First-principles data

According to GGA-PBEsol, monoclinic LuTaSe$_{4}$ [P2/c] has a theoretical E$_{g}$^dir of 0.506 eV.
At the r²SCAN+D3(BJ) level, SrZrO3 [R-3c] shows a theoretical E$_{g}$^dir of 4.342 eV.
In experiments on unstrained CdS (sphalerite, F-43m), the band gap is 2.42 eV (298 K). At the WC level, cubic cadmium sulphide [F-43m] (+3% biaxial strain in (111), no Poisson relaxation) shows a theoretical E$_{g}$^dir of 0.745 eV.
At the HSE level, rhombohedral cesium azide [R-3m] shows a theoretical E$_{g}$^dir of 5.224 eV.